First-principles data

Crystal & Space group & System & Theory & Remark & Result \\
\hline
Hf$_3$Co$_2$Ni$_2$Si$_5$ & Pmm2 & - & r²SCAN+rVV10 & - & average DOS within approximately ±0.4 eV of the Fermi level 0.542 states/eV per atom \\
CaNbPd$_6$ & P4/mmm & calcium-site magnesium (Mg$_{Ca}$), substituted fraction x = 1/4 & rev-vdW-DF2 & - & average DOS within approximately ±0.4 eV of the Fermi level 0.486 states/eV per atom \\
Y$_2$RhSi$_2$ & C2/m & - & hybrid DFT (HSE06) & - & average DOS within approximately ±0.4 eV of the Fermi level 0.471 states/eV per atom \\
ZnRh$_2$B & P2$_1$/m & neutral Zn vacancy, 32 atoms/cell & DFT-PBEsol & - & average DOS within approximately ±0.4 eV of the Fermi level 0.443 states/eV per atom \\
ScIrCoB$_2$ & I$\bar{4}$m2 & neutral iridium vacancy (V$_{Ir}$), 25-atom supercell & DFT (r2SCAN) & doubtful: the average over energy may be far from the value at the Fermi level itself, and can even change the other way & average DOS within approximately ±0.4 eV of the Fermi level 0.471 states/eV per atom \\
TiMoCN & P63mc & P substituting for N, 1 in 8 & hybrid DFT (HSE06) & - & average DOS within approximately ±0.4 eV of the Fermi level 0.248 states/eV per atom; electron spin polarization in an energy window around E$_F$ 18.30 %; net spin magnetisation per cell 8.904 μ_B; maximum local spin moment 0.544 μ_B \\
Ta$_3$Cr & P4/mmm & - & DFT (r2SCAN) & - & average DOS within approximately ±0.4 eV of the Fermi level 1.127 states/eV per atom; G$_{Hill}$ 31.89 GPa; aggregate Young's modulus Y (VRH) 91.05 GPa; C$_{11}$ 281.8 GPa; C$_{12}$ 194.7 GPa; C$_{13}$ 169.6 GPa \\
Ag2CuSnSe4 & I-4 & - & DFT (LDA) & - & average DOS within approximately ±0.4 eV of the Fermi level 0.533 states/eV per atom \\
Ga$_2$Al$_4$N$_3$As$_3$ & P3m1 & neutral gallium vacancy (V$_{Ga}$) (4-fold site), 36-atom supercell & DFT-PBEsol & - & average DOS within approximately ±0.4 eV of the Fermi level 0.135 states/eV per atom \\
YScPd$_4$Cu$_2$ & Cmmm & - & DFT (LDA) & - & average DOS within approximately ±0.4 eV of the Fermi level 0.322 states/eV per atom \\
ordered Hf$_{2.5}$Zr$_{0.5}$C$_2$N & P3m1 & carbon-site sulfur (S$_{C}$) (site 1 of 4), substituted fraction x = 1/16 & r²SCAN+SOC & - & average DOS within approximately ±0.4 eV of the Fermi level 0.188 states/eV per atom \\
NbW$_3$Se$_5$Te$_3$ & Cm & neutral selenium vacancy (V$_{Se}$) (site 1 of 5), 24-atom supercell & rev-vdW-DF2 & - & average DOS within approximately ±0.4 eV of the Fermi level 0.325 states/eV per atom \\
Zr3Ti3Ge2P & P-62m & W substituting for Ti, 1 in 9 & DFT-PBEsol & - & average DOS within approximately ±0.4 eV of the Fermi level 0.589 states/eV per atom \\
RaCoTeO$_6$ & P312 & - & mBEEF & - & average DOS within approximately ±0.4 eV of the Fermi level 0.330 states/eV per atom; electron spin polarization in an energy window around E$_F$ -91.84 %; maximum local spin moment 0.616 μ_B \\
Zr2Ti3NbN6 & Pmm2 & neutral Zr vacancy (site 2 of 2), 48-atom cell & DFT (LDA) & - & average DOS within approximately ±0.4 eV of the Fermi level 0.397 states/eV per atom \\
ZrPtSe$_2$Te$_2$ & P3m1 & - & mBEEF & - & average DOS within approximately ±0.4 eV of the Fermi level 0.185 states/eV per atom \\